With HSE06-D3(BJ)//r2SCAN+rVV10, we obtain for the reaction [C5H7O2]* + HfCpCl3 → Cl* + [C5H7O2]Hf(C5H5)Cl2* (HfCpCl3 = trichloro(cyclopentadienyl)hafnium) at a full inhibitor layer of acetylacetone (enol) (bound by Hacac + OH* → C5H7O2* + H2O; 3.3 per nm²) on a-HfO2 with a surface OH coverage of 6.7 per nm² (supercell area of 1.19 nm²) (remark: not checked against measurements; in the adsorbed product the ligand only bridges to the surface; one patch of a glass that a learned potential made) an E(adsorbed products) − E(separated reactants) of -0.33 eV.
With optB88-vdW//r2SCAN+rVV10, we obtain for the reaction O-H* + Mo(PhEt)2 → O-Mo(PhEt)(PhEt·H)* (Mo(PhEt)2 = bis(ethylbenzene)molybdenum) on OH-terminated α-cristobalite SiO2(101) (single silanols, 4.9 OH/nm²) (supercell area of 1.63 nm²) (remark: not checked against measurements) an E(adsorbed products) − E(separated reactants) of -0.97 eV.
Calculations on the reaction [C4H7O2]* + Mo(CO)6 → [C4H7O2]Mo(CO)5* + CO at a full inhibitor layer of butanoic acid (bound by nPrCOOH → C4H7O2* + ½ H2; 5.6 per nm²), less one molecule per cell, on bare TiN(100) slab (supercell area of 1.78 nm²) with rev-vdW-DF2//r2SCAN+rVV10 (remark: not checked against measurements; other bonds change too) yield an E(adsorbed products) − E(separated reactants) of 1.33 eV.
Calculations on the reaction Hf(NMe2)4 → C8H23HfN4* + H* (by C-H scission; Hf(NMe2)4 = tetrakis(dimethylamido)hafnium) at a full inhibitor layer of diethyl disulfide (bound by Et2S2 → 2 C2H5S*; 2.7 per nm²), less one molecule per cell, on bare W(110) (1.48 nm² cell) with r2SCAN+rVV10 (remark: not checked against measurements) yield an E(adsorbed products) − E(separated reactants) of -1.53 eV.
Calculations on the reaction Ru(chd)(CO)3 → Ru(CO)3* + chd* (Ru(chd)(CO)3 = tricarbonyl(1,3-cyclohexadiene)ruthenium) at a full inhibitor layer of pyridine (bound by pyridine → C5H4N* + ½ H2; 4.7 per nm²), less one molecule per cell, on bare Cu(111) surface (supercell area of 1.48 nm²) with optB88-vdW//r2SCAN+rVV10 (remark: not checked against measurements; the inhibitors move aside, over an unknown barrier) yield an E(adsorbed products) − E(separated reactants) of -0.59 eV.